Within PBEsol, ordered In0.6Al0.4Sb (I-4m2) (remark: without LO-TO splitting) is found to have a highest phonon wavenumber at q = 0 (without LO–TO splitting) of 312 cm-1.
Cd2MgPClI2 (Pm) (keeping the MgCd2AsClI2 lattice) was studied in EV93, where its average high-frequency dielectric constant equals 4.287 and its zero-frequency electronic refractive index (directional average) equals 2.071.
RbCsS (F-43m) was studied in MS2, where its cell volume per atom equals 42.2 Å3/atom.
Within MACE-MPA-0 (machine-learned potential), ZnAu2Pt (I-4m2) is found to have a c11 of 152.7 GPa, a c12 of 163.8 GPa, a c13 of 130.5 GPa, a c33 of 172.7 GPa and a c44 of 32.25 GPa.
Within PBEsol, RuSrTeO6 (P312) (under an applied pressure of 10 GPa) (remark: without LO-TO splitting) is found to have a highest phonon wavenumber at q = 0 (without LO–TO splitting) of 703 cm-1.
MoRbTeO6 (P312) (uniaxial ε_[0001] = +1%, ε⊥ = 0) was studied in WC, where its density of electronic states g(E) within roughly 0.2 eV on either side of the Fermi level equals 0.209 states/eV per atom.
Ga5Ti3 (Pmmm) was studied in HSE06, where its θD from the mean sound velocity equals 460.9 K.
Within r2SCAN+rVV10, WNbSe2Te2 (P3m1) is found to have a cell volume per atom of 24.0 Å3/atom.
Within PBEsol, WCdN2 (P63/mmc) is found to have a formation energy per atom of -0.19 eV atom⁻¹.
Within HSE06, Sr8RuIr3 (Pm-3m) is found to have a cell volume per atom of 31.7 Å3/atom.
Al6Rh4TiTa (I4/mmm) was studied in SCAN (remark: doubtful: it includes the strain energy of another functional's geometry), where its formation energy per atom equals -1.01 eV atom⁻¹.
V3ZrB4 (Pmm2) was studied in PBEsol, where its B0 equals 245 GPa.
AgPtZrMg (F-43m) was studied in optB86b-vdW, where its calculated energy gap equals 0.00 eV.
Within r2SCAN, CdS (R3m) (+0.75% isotropic strain within the (0001) plane) is found to have a lowest zone-center optical phonon frequency (negative if imaginary) of 30.07 cm-1.
Al4NP3 (Amm2) (+0.75% isotropic strain within the (001) plane) was studied in PBEsol, where its longest N–X distance (X = first-shell neighbor) equals 2.121 Å and its out-of-plane strain ε⊥ for the (001) orientation equals -0.907 %.
Within HSEsol, IrMn3Hf2 (R-3m) (remark: not the ground state) is found to have a cell volume per atom of 16.3 Å3/atom.